{"formula": "CdZn4Se4S", "sg": "Imm2", "case": "point defect Li_Zn, Wyckoff position 4d (0, 0.4, 0.02)", "xc": "HSE", "(0/1-) level relative to the valence band maximum [eV]": 0.07, "(0/1-) level's depth below the conduction band minimum [eV]": 2.23}
{"formula": "Pd5InAs", "sg": "P4/mmm", "case": "neutral point defect V_In, In-rich chemical potentials", "xc": "r²SCAN", "formation energy before geometry optimization [eV]": 3.34, "ΔM_tot [Bohr magnetons]": 0.0}
{"formula": "Cr2Al", "sg": "I4/mmm", "case": "(101) surface, ending in Cr over Al", "xc": "r²SCAN", "work function φ [eV]": 3.81}
{"formula": "Mo0.881Cr0.119Si2", "sg": "P6222", "case": "random alloy", "xc": "r²SCAN", "mean nearest-neighbour Mo–Si distance [Å]": 2.61, "mean nearest-neighbour Cr–Si distance [Å]": 2.56}
{"formula": "zircon-type hafnium(IV) silicate", "case": "Ag hopping between interstitial positions, net charge 0, unpaired electrons: 1", "xc": "RPA+ on r2SCAN's orbitals", "remark": "The program warned of lost_moment; this method missed its lab check", "activation energy for migration along [0 0 1] [eV]": 0.07}
{"formula": "baddeleyite-type hafnium(IV) oxide", "case": "N_O–F_i center", "xc": "HSE", "remark": "N_O–F_i can rearrange into a lower defect", "μ_spin(q = -2) [Bohr magnetons]": 0}
{"formula": "Li5TaO5", "sg": "C2/m", "case": "point defect Ta_i", "xc": "r2SCAN with HSE06 band edges", "remark": "further charges may be stable", "PL band width W(300 K) for hole capture by the +3 state [eV]": 0.75}
{"formula": "Pd4Ge", "sg": "Cmmm", "case": "(001)-oriented surface, top layer a half-occupied layer of Pd, then Pd2Ge", "xc": "r²SCAN", "work function φ [eV]": 4.50}
{"formula": "ZnIn2TeSe3", "sg": "P1", "case": "point defect Sn_In, 1a site (0.26, 0.77, 0.51), most favorable growth conditions for the defect", "xc": "r2SCAN+rVV10 with HSE06 band edges", "E_f(q = +1, E_F = E_VBM) [eV]": -0.29, "E_f(q = -1, E_F = E_VBM) [eV]": 2.26}
{"formula": "Sc5Si0.75Ga2.25", "sg": "P63/mcm", "case": "substitutionally disordered alloy", "xc": "r²SCAN", "mixing enthalpy ΔH_mix [meV atom⁻¹]": -7.9, "alloy interaction parameter [eV per shared site]": -0.113, "density ρ [g cm⁻³]": 4.06, "relative excess volume V^E/V_Vegard [%]": -0.3}
{"formula": "tetragonal Al1 Cu1 Mg2 Se4", "sg": "I-42m", "case": "Er-on-Cu substitution", "xc": "r2SCAN with HSE06 band edges", "PL band width W(300 K) for hole capture by the +1 state [eV]": 0.28}
{"formula": "MgH4C4O6", "sg": "C2/c", "case": "(11-1) surface, ending in MgH over 2 O", "xc": "r²SCAN", "surface energy γ [J/m^2]": 0.50}
{"formula": "La3AlVS7", "sg": "P63", "case": "(11-20)-oriented surface, top layer La, then LaS2", "xc": "r²SCAN", "bulk CBM minus lowest unoccupied surface-state energy [eV]": 0.16, "mean tensile surface stress (τ_11 + τ_22)/2 [N/m]": 0.4}
{"formula": "Cu3VTe3S", "sg": "R3m", "case": "point defect N_Te, at the chemical potential limit most favorable to the defect", "xc": "r2SCAN with HSE06 band edges", "E_form (E_F at midgap) [eV]": 1.99}
{"formula": "ordered CdTe0.875Se0.125", "sg": "F-43m", "case": "point defect Se_i, at the chemical potential limit most favorable to the defect", "xc": "r2SCAN+rVV10 with HSE06 band edges", "E_form (E_F at midgap) [eV]": 1.48}
{"formula": "Sr5Pd2In", "sg": "I4/mcm", "case": "(001)-oriented surface, top layer In, then 2 Sr", "xc": "r²SCAN", "work function φ [eV]": 3.96}